Simulation summary

nickel tin antimonide Ni2SnSb (P-6m2) / HSE06 (remark: doubtful: it includes the strain energy of another functional's geometry) / E_f: -0.34 eV/atom